First-principles data

| Compound | Symmetry | Theory | Remark | Excess enthalpy over a mechanical mixture of C2/m Cd5STe4 and C2/m Cd5SSe4 [meV per atom] |
|---|---|---|---|---|
| Cd5STe3Se | Cm, no. 8 | r²SCAN | doubtful: the cell and its end members may not have kept one structure | 7.621 |
| Cd5STe2Se2 | Cm, no. 8 | GGA-PBEsol | doubtful: the cell and its end members may not have kept one structure | 6.873 |